First-principles data

SevenNet-l3i5 (machine-learned potential) run on Ga2NP (space group R3m), substitutional In on the Ga site (InGa) (next to 4 N), 1 out of 16 finished: substitution energy = 0.37 eV
DFT-HSE06 run on La2Au4GaSi3 (space group P-4m2), substitutional Ge on the Si site (GeSi) (4-fold site), 1 out of 12 finished: substitution energy = -0.08 eV
DFT-HSE06 run on ScFe4P2 (space group P42/mnm), Cu substituting for Fe, 1 in 16 (remark: doubtful: it includes the strain energy of another functional's geometry) finished: substitution energy = 0.48 eV
PET-MAD-S 1.6 (machine-learned potential) run on Sr2MgAg (space group Fm-3m), substitutional Ba on the Sr site (BaSr), 1 out of 16 finished: substitution energy = 0.01 eV
DFT-PBEsol run on MgNi2SbO6 (space group R3), substitutional Cd on the Ni site (CdNi) (site 2 of 2), 1 out of 8 finished: substitution energy = -0.15 eV
DFT-PBEsol run on ZrTi2V3C6 (space group C2/m), substitutional Mn on the Ti site (Mn_Ti), 1 out of 4 (remark: doubtful: it relaxed to a cell whose proportions differ from the given one's by over 8%) finished: substitution energy = 2.92 eV
r2SCAN+SOC run on In5Ga3PAs7 (space group Pmm2), substitutional Zn on the Ga site (ZnGa) (next to 3 As and 1 P), 1 out of 6 (remark: doubtful: it includes the strain energy of another functional's geometry) finished: substitution energy = 0.65 eV
OFR2 run on ScFe4Ga (space group F-43m), substitutional W on the Sc site (WSc), 1 out of 4 (remark: doubtful: it includes the strain energy of another functional's geometry) finished: substitution energy = 1.04 eV
DFT (LDA) run on 4H hexagonal elemental silver, Zn on a lattice site (ZnAg) (site 2 of 2), 1 out of 36 (remark: doubtful: it includes the strain energy of another functional's geometry) finished: substitution energy = -0.29 eV
DFT (LDA) run on rhombohedral barium bismuthate (space group R-3), substitutional Y on the Bi site (YBi) (site 1 of 2), 1 out of 6 (remark: doubtful: it includes the strain energy of another functional's geometry) finished: substitution energy = -6.80 eV
r2SCAN+rVV10 run on sodium manganese pyrophosphate (space group P-1), substitutional Cd on the Na site (CdNa) (5-fold site), 1 out of 8 (remark: doubtful: it includes the strain energy of another functional's geometry) finished: substitution energy = 3.70 eV
DFT-r2SCAN run on V15Ru (space group Pm-3m), substitutional Cr on the vanadium site (Cr_V) (site 4 of 4), 1 out of 30 finished: substitution energy = 0.20 eV
optB88-vdW run on LiO8 (space group P-1), substitutional K on the Li site (KLi), 1 out of 4 (remark: doubtful: it includes the strain energy of another functional's geometry) finished: substitution energy = -0.23 eV
r2SCAN+rVV10 run on ZnMnSiO5 (space group P-1), substitutional Fe on the Mn site (FeMn) (site 1 of 2), 1 out of 4 (remark: not the ground state; doubtful: it includes the strain energy of another functional's geometry) finished: substitution energy = 2.07 eV
AM05 run on HgZn2O3 (space group Fdd2), In substituting for Zn (site 1 of 3), 1 in 8 (remark: doubtful: it includes the strain energy of another functional's geometry) finished: substitution energy = -0.32 eV
PET-OMAD-S (machine-learned potential) run on palladium ditelluride (space group Pa-3), substitutional Cl on the Te site (ClTe), 1 out of 16 finished: substitution energy = -0.08 eV